Compound & Symmetry & System & Method & Remark & Result \\
\hline
amorphous In-Ga-Zn oxide (In:Ga:Zn = 2:1:3) & - & In atom (bonded to 6 O; 2.63 Å from the defect) at interstitial H (charge -1; as a hydroxyl; nearest metals Zn at 2.2 Å, In at 2.4 Å, In at 2.6 Å, Zn at 2.7 Å and Zn at 2.8 Å) & LAK on r2SCAN geometries & such values missed their lab check, which had only other elements; a learned potential made the glass; it may ionize in a larger cell; metals trap two of the electrons, and in HSE06 such forms are almost never as stable as charge +1 & ¹¹⁵In nuclear quadrupole coupling constant (C_Q) -214 MHz \\
cubic yttria & - & scandium-for-yttrium substitution (Sc$_\text{Y}$), most stable configuration of each charge state & HSEsol & not checked against measurements & relaxation volume at charge -1, Fermi level at the top of the valence band -4.5 Å^3; charge-state -1 relaxation volume, Fermi level pinned to the conduction band edge -8.9 Å^3 \\
bare CoSi2(111), ending in a Si-Co-Si trilayer & - & ordered monolayer of the thiol C6H6S (R-SH → RS* + ½ H2, R = phenyl), packing density 4.1 molecules/nm², 2 per supercell & optB88-vdW on rev-vdW-DF2 geometries & not checked against measurements; noisy by about 0.05 eV & bare-surface work function Φ$_{0}$ 5.31 eV \\
amorphous InGaZnO_x (In/Ga/Zn molar ratio 1/1/2) & - & Zn atom (bonded to 4 O at 1.95 to 2.05 Å), defect-free, melt-quenched sample 7 & r2SCAN with semicore states & such values missed their lab check; a learned potential made the glass & C_Q(⁶⁷Zn) 22.5 MHz \\
Zn$_{2}$SnO$_{4}$ (zinc orthostannate) & P4$_{1}$22, no. 91 & molybdenum interstitial defect (Mo$_\text{i}$) & DD-RSH-CAM & a lower state may be missing; the guest may have taken a host atom's site; less sure for a partly filled d or f shell; the host's gap may be too wide; this method missed its lab check & E(4+/3+) - E$_{VBM}$ 2.65 eV; E$_{CBM}$ - E(4+/3+) 2.13 eV \\
uncovered (110) face of tungsten & - & surface W atom (bonded to H and 10 W, and to 2 C of the adsorbate; 0.1 Å above the adsorbate-free surface's top heavy atom) beside the adsorbed product of the step Et* → CH2=CH2* + H* (earlier: Et is adsorbed alone), surface coverage 0.88 nm⁻² & r2SCAN+rVV10 & the product may have lower forms & bond length d(W-H) 2.04 Å; shortest W–W bond 2.71 Å; d$_{max}$(W–W) 3.18 Å; shortest W–C_ads bond distance 2.17 Å; length of the longest tungsten–carbon bond to the adsorbed species 2.43 Å \\
Zn5 cluster adsorbed on graphene & - & lowest-energy isomer identified, without surface reaction & GGA-PBEsol & the same calculation in r2SCAN+rVV10 missed its lab check; a larger cell may hold a lower, longer shape & E$_{b}$ = [n E$_{adatom}$/slab − E$_{cluster}$/slab − (n − 1) E$_{slab}$]/n 0.36 eV; dissociation energy for loss of one atom as an isolated adatom 0.32 eV; ΔE per atom relative to bulk metal 1.17 eV; cluster binding energy per atom with respect to atoms in vacuum (> 0 if bound) 0.41 eV; energy cost of dividing into two surface-bound clusters with 3 and 2 atoms 1.10 eV \\
step CH$_{3}$CH$_{2}$OH* + F* → CH$_{3}$CH$_{2}$O* + HF* on Rh(111) with a preadsorbed F coverage of 9.9 nm⁻² & - & surface cell area 1.01 nm² & optB88-vdW//rev-vdW-DF2 & the same calculation in rev-vdW-DF2 missed its lab check on clean surfaces' barriers & ΔE‡ from the separately adsorbed reactants 0.67 eV \\
α-cristobalite SiO$_{2}$(101) surface with 4.9 OCH$_{3}$ groups per nm² & - & N atom (in C6H6N; bonded to H and C, and to C of the surface; accepting an H bond from O, donating an H bond to O) of reacted aniline (split into C7H9N (with CH3 from the slab, with no bond to the surface) and H (on O)), surface coverage 0.61 nm⁻² & r2SCAN ΔSCF on r2SCAN+rVV10 geometries & its lab check passed, but had no case like this; other products may be lower & N 1s binding energy (referenced to the vacuum level of the adsorbate-free surface, calibrated to one measured line) 403.97 eV \\
TiAl$_{3}$ (titanium trialuminide) & I4/mmm, no. 139 & helium interstitial defect (He$_\text{i}$), He partial pressure 1 bar, compound phases not considered & RPBE on rescaled r2SCAN geometries & not checked against measurements & common logarithm of the equilibrium He-to-host atom ratio in solid solution at 100 °C -54.4; common logarithm of the equilibrium He-to-host atom ratio in solid solution at 400 °C -33.1; common logarithm of the equilibrium He-to-host atom ratio in solid solution at 800 °C -23.2 \\
polar orthorhombic (Pca21) Hf$_{0.5}$Zr$_{0.5}$O$_{2}$ with Eu on 12.5% of the cation sites and compensating vacancies on 3.12% of the O sites & - & zero stress, single Hf$_{14}$Zr$_{14}$Eu$_{4}$O$_{62}$ SQS, lowest-energy unconstrained switching path found, 32 f.u. reversed & r2SCAN+rVV10 & not checked against measurements & energy barrier for polarization reversal 69.4 meV per formula unit \\
SiHF$_{2}$* dissociation to SiHF* + F* at the (111) surface of platinum & - & - & rev-vdW-DF2 & - & length of the breaking F-Si bond in the transition state 2.38 Å; modulus of the imaginary harmonic frequency of the transition structure on a rigid slab 176 cm⁻¹; net Bader charge on the adsorbate in the activated complex 0.38 e; ΔZPE‡ (forward) -0.05 eV \\
solid Hf(C8H16NO)4 (C8H16NO has SMILES CC(C)N=C([O-])C(C)(C)C) & - & molecular crystal, space group Cc, 2 formula units per primitive cell, hypothetical packing copied from the Zr analogue & rev-vdW-DF2 & this method missed its lab check on differences between like compounds & zero-point contribution to ΔH$_{sub}$ -3.0 kJ/mol \\
GaSb & F-43m & under a constant hydrostatic pressure of 4 GPa, in tension along [111], other stresses relaxed, stress and strain counted from the hydrostatic state & r²SCAN & - & minimum Ga–Sb distance at maximum stress among atoms that are neighbors in the unstrained crystal 2.64 Å; d$_{max}$(Ga–Sb) at peak stress over pairs that are neighbors at zero strain 3.02 Å \\
three-pulse ALD cycle of NiCp2 then CH$_{3}$CH$_{2}$I then H$_{2}$ depositing Ni thermally on Ni(111) & - & doses: 10 Pa for 2 s then 100 Pa for 10 s then 100 Pa for 10 s, with 5 s purges & a mean-field microkinetic model on rev-vdW-DF2 (worse than guessing on published processes) & this model missed its lab check; the model has no sink for the precursor's carbon, so any that stays limits growth; self-limited growth & net growth per cycle of nickel at a deposition temperature of 300 °C 1.7 atoms/nm²; net growth per cycle of nickel at a deposition temperature of 400 °C 1.7 atoms/nm² \\
anatase TiO$_{2}$ supercell of 16 formula units with 1 Ti replaced by Sc and 1 Li added interstitially & - & lowest-energy atomic arrangement found, Pmm2 after optimization at zero stress, referred to ideal anatase axes a ≤ b & PBEsol on r2SCAN+rVV10 geometries & not checked against measurements & average Born effective charge of Sc along the a axis 4.51 e; mean Born effective charge Z*$_{bb}$ of Sc 4.50 e; average c-axis Born charge of scandium 4.10 e; average Born effective charge of Ti along the a axis 6.48 e; mean Born effective charge Z*$_{bb}$ of Ti 6.43 e; average c-axis Born charge of titanium 5.64 e \\